With r²SCAN, we obtain for calcium substituting for zirconium in scheelite-type ZrGeO4 (1 in every 4 substituted) a net spin moment of the cell of 2 μB and a largest spin moment on one atom of 0.229 μB.